First-principles data

crystal; symmetry; system; functional; electronic density of states at the Fermi energy, N(EF) [states/(eV atom)]
copper dialuminide; I4/mcm; Mg randomly substituted for Al, defect-to-lattice-site ratio 11.9:100, corresponding to 18% of the aluminum positions; LDA on PBEsol geometries; 0.35